DFT results

compound; space group; system; method; result
Sr2SiGeS6; Fm-3m, No. 225; -; HSE06; calculated band gap Eg 0.00 eV
Mn2AlSi; I4/mmm; (100) surface, 3.7 Å film; PBEsol; max. atomic spin moment ms 2.587 μB